| Formula | Space group | Case | Theory | Remark | Result |
|---|---|---|---|---|---|
| Sc2CdS4 thiospinel | - | - | LDA | - | average volume per atom 21.2 Å^3/atom |
| CsLaO2 | #166 | - | RPA@r2SCAN | doubtful: it includes the strain energy of another functional's geometry | E_form -2.77 eV atom⁻¹ |
| MgBeMn2Te4 | #8 | - | GGA-PBEsol | - | magnetization M 0.00 μB/atom |
| SbGaO2S | #99 | - | GGA-PBEsol | - | average volume per atom 15.3 Å^3/atom |
| Al2Ga2N2PAs | #38 | Amm2 order with 67% unlike pairs | r²SCAN | - | average volume per atom 15.6 Å^3/atom |
| C6H8O4 | #1 | +3.6% biaxial strain in the (010) plane, other dimensions held | SCAN+rVV10 | doubtful | average electron effective mass 3.02 mₑ |
| Sc5Ag4Al | #123 | - | r²SCAN | - | unit-cell edge length a 3.408 Å; c-axis length 17.08 Å; crystal density 5.718 g/cm^3; mean nearest-neighbour distance 2.941 Å; smallest first-neighbour distance of aluminum 2.954 Å; largest Al–ligand distance in the first coordination shell 2.954 Å |
| Cr4ZnGa | #129 | - | r2SCAN+rVV10 | not the ground state; doubtful: it includes the strain energy of another functional's geometry | E_form 0.10 eV atom⁻¹ |
| TaPb2 | #70 | +3% uniaxial strain along [010], other dimensions held | OFR2 | - | mean density of states in a window of roughly ±0.4 eV centred on EF 0.574 states/eV per atom |
| Ca2MnI6 | P-31m | - | PBEsol+DMFT | - | maximum PM-phase persistent d-shell moment 4.872 μB; largest equal-time local magnetic moment of any d shell 4.885 μB |
| VNi2Se6 | C2/m | - | HSE12s | - | highest spin moment of any atom 1.845 μB |
| TiSn4 | Cmmm | - | HSE06+D3(BJ) | - | calculated energy gap 0.00 eV |
| Nb6GaGe | #200 | - | M06-SX | - | mean density of states in a window of roughly ±0.2 eV centred on EF 0.670 states/eV per atom |
| SnCdSeTe | P63mc | on the lattice of SnZnSeTe | rev-vdW-DF2 | doubtful: the gap is so narrow that the bands may be inverted | reciprocal of the direction-averaged inverse hole effective mass 0.351 mₑ |
| Nb2MoAl | #225 | - | LAK | - | calculated energy gap 0.00 eV |
| Pd2Sn3 | #164 | - | r²SCAN | - | E_form -0.27 eV atom⁻¹ |